DFT results

Formula, Case, Method, dNN(Nb–B) at q = -1 [Å], off-center displacement of Nb (charge state -1) [Å], dNN(Nb–B) at q = -2 [Å], off-center displacement of Nb (charge state -2) [Å]
cubic boron arsenide, niobium atom occupying a boron lattice site (Nb_B), HSE06, 2.12, 2.03, 2.12, 2.08